{"formula": "hexagonal GeO2", "case": "W interstitial defect", "xc": "HSE06 hybrid DFT", "remark": "the guest may have taken a host atom's site; this charge state isn't settled", "d_min(W–O), q = +6 [angstrom]": 1.74}